First-principles data

Crystal  Symmetry  Functional  Result
AgAl3InRu2  Amm2  r2SCAN meta-GGA  longest distance from Ag to its first shell of neighbours 3.276 Å
Cr2GaNaO8  C2/m  B3PW91  computed smallest direct gap 4.043 eV